{"formula": "TaNb3Cr8", "sg": "P3m1, No. 156", "xc": "optB88-vdW", "remark": "doubtful: it includes the strain energy of another functional's geometry", "TaCr2–NbCr2 mixing energy (P63/mmc endmembers as reference) [meV atom⁻¹]": -0.143}